DFT results

At the r²SCAN level, LaCu2AlSn [P4/nmm] shows a lanthanum 5d occupation number per atom of 2.3, a DOS-weighted average of E − E_F over occupied La 5d states of -2.14 eV, a lanthanum 4f occupation number per atom of 0.1, a DOS-weighted average of E − E_F over occupied La 4f states of -1.68 eV, a copper 3d occupation number per atom of 9.7 and a DOS-weighted average of E − E_F over occupied Cu 3d states of -3.29 eV. At the r²SCAN level, orthorhombic In3AsO7 [C2221] shows an arsenic 4p occupation number per atom of 1.2, a normalized first moment of the occupied As 4p projected density of states about the VBM of -5.53 eV, an oxygen 2p occupation number per atom of 4.9 and a normalized first moment of the occupied O 2p projected density of states about the VBM of -2.62 eV. According to r²SCAN, tetragonal Zr4NbRh3 [P4/mmm] has an interband contribution to ε_2 at 0.5 eV of 94, an interband contribution to ε_2 at 0.75 eV of 64, an interband contribution to ε_2 at 1 eV of 48, an interband contribution to ε_2 at 1.25 eV of 34, an interband contribution to ε_2 at 1.5 eV of 29 and an interband contribution to ε_2 at 2 eV of 20. At the r²SCAN level, hexagonal Y6RuGa2 [P-62m] shows an Y 4d partial density of states at the Fermi level per eV per Y atom of 1.02, a Ru 4d partial density of states at the Fermi level per eV per Ru atom of 0.37, a Ga 4s partial density of states at the Fermi level per eV per Ga atom of 0.021 and a Ga 4p partial density of states at the Fermi level per eV per Ga atom of 0.69. According to r²SCAN+U+rVV10 shifted to the HSE06 gap, monoclinic InCrCl4 [C2/c] has a calculated absorption onset relative to the band gap of 0.05 eV, a direct-transition absorption onset at α = 10 × 10⁴ cm⁻¹ of 3.77 eV, an α_dir(589 nm) of 0.00 per μm and an ideal solar conversion efficiency of a 0.5 micron thick PV cell without phonon-assisted absorption of 14.8 %. According to r²SCAN+U, monoclinic Bi4FeAl7O18 [P2] has a density-of-states mass of conduction electrons of 26 mₑ, a 300 K effective density of conduction-band states N_C of 3.3e+21 cm⁻³, a CB1–CB2 separation within the CBM spin channel of 0.00 eV, a hole effective mass of 39 mₑ, a hole DOS effective mass of 15 mₑ and a valence band effective density of states N_v at room temperature of 1.5e+21 cm⁻³. According to r²SCAN+rVV10, orthorhombic Fr2Li2HfTe4 [C222] has a density-of-states mass of conduction electrons of 1.2 mₑ, a 300 K effective density of conduction-band states N_C of 3.4e+19 cm⁻³, a ΔE to next CB of 0.23 eV, a hole effective mass of 0.82 mₑ, a hole DOS effective mass of 0.80 mₑ and a valence band effective density of states N_v at room temperature of 1.8e+19 cm⁻³. At the r²SCAN level, VCoRhZn [P4mm] shows a magnitude of C_Q(Co) of 3.76 MHz, a position of the highest-frequency peak in the cobalt NQR spectrum of 0.802 MHz, a zz component of the Rh electric-field-gradient tensor in its principal axis system of -2.66 ×10²¹ V/m², a (V_xx − V_yy)/V_zz at the Rh site of 0.33, a zz component of the Zn electric-field-gradient tensor in its principal axis system of -2.22 ×10²¹ V/m² and a (V_xx − V_yy)/V_zz at the Zn site of 0.29. According to r²SCAN, hexagonal Zr2Ni3Ge [P63/mmc] has an ε_1 at 633 nm of -1.7 and an imaginary part of the dielectric function at 633 nm of 26. According to r²SCAN, orthorhombic NiCu [Pmmn] has an intensity reflection coefficient at 450 nm of 60 %, an intensity reflection coefficient at 550 nm of 63 %, an intensity reflection coefficient at 633 nm of 65 % and an intensity reflection coefficient at 650 nm of 66 %. At the r²SCAN+rVV10 level, Rb4H3Cl [Cmmm] shows a nearest-neighbour Rb–H distance of 2.96 Å and a nearest-neighbour Rb–Cl distance of 3.18 Å. According to r²SCAN, cubic Li2Pt3B [P4332] has a density of 13 g/cc. At the r²SCAN level, Mg3VIr4 [P4/mmm] shows a nearest-neighbour V–Ir distance of 2.59 Å and a nearest-neighbour Mg–Ir distance of 2.64 Å. According to r²SCAN, Zr3InS [Cmcm] has a second-order elastic constant C44 of 39.8 GPa, a second-order elastic constant C55 of 61.0 GPa and a second-order elastic constant C66 of 93.5 GPa. According to r²SCAN, Sc3TiCo2 [Cmcm] has a magnitude of C_Q(Co) of 48.7 MHz and a position of the highest-frequency peak in the cobalt NQR spectrum of 10.4 MHz. At the HSE06 level, monoclinic ordered In0.5Al0.5S [C2/m] shows a calculated smallest valence-to-conduction band separation at the same k-point of 1.55 eV and a bandgap calculated with spin–orbit coupling (SOC) of 1.01 eV. According to r²SCAN, K2Ag4S3 [C2/m] has an average K Bader charge of 0.81 e, an average Ag Bader charge of 0.30 e and an average S Bader charge of -0.94 e. At the r²SCAN level, tetragonal RhAuZn2 [I4/mmm] shows a rhodium 4d occupation number per atom of 8.8, a DOS-weighted average of E − E_F over occupied Rh 4d states of -2.14 eV, a gold 5d occupation number per atom of 9.7, a DOS-weighted average of E − E_F over occupied Au 5d states of -5.40 eV, a zinc 3d occupation number per atom of 10 and a DOS-weighted average of E − E_F over occupied Zn 3d states of -7.55 eV. According to r²SCAN, hexagonal scandium monoselenide [P63/mmc] has a second-order elastic constant C11 of 134 GPa, a second-order elastic constant C12 of 41.0 GPa, a second-order elastic constant C13 of 72.4 GPa, a second-order elastic constant C33 of 158 GPa and a second-order elastic constant C44 of 75.5 GPa. At the r²SCAN level, hexagonal NaIr3B2 [P6/mmm] shows a N(E_F) with SOC of 0.38 per eV per atom and an E_coh (SOC) of 5.74 eV atom⁻¹. At the r²SCAN level, Rh4SiSb3 [Pm] shows an electronic DOS at the Fermi energy of 0.34 per eV per atom. According to r²SCAN, MgTi2Ni3 [P4/mmm] has a volume-normalized absorption cross section of a small nanosphere in water (400–700 nm) of 12 μm²/μm³ and a volume-normalized absorption cross section of a small nanosphere in water (700–1350 nm) of 8.1 μm²/μm³. At the r²SCAN level, tetragonal SrAg2SnGe [I4mm] shows an ε_1 at 633 nm of 2.9 and an imaginary part of the dielectric function at 633 nm of 9.1. At the r²SCAN level, tetragonal YIrAl5 [P4/mmm] shows an intensity reflection coefficient at 450 nm of 47 %, an intensity reflection coefficient at 550 nm of 53 %, an intensity reflection coefficient at 633 nm of 52 % and an intensity reflection coefficient at 650 nm of 52 %.